Computed values

Fe5Al2Si (Fmmm) | vdW-DF-cx | density of states within about 0.4 eV of the Fermi level: 0.757 states/eV per atom | largest spin moment on one atom: 2.020 μB
pyrochlore SnPbO3, at 6 gigapascals | r2SCAN meta-GGA | density of states within about 0.4 eV of the Fermi level: 0.517 states/eV per atom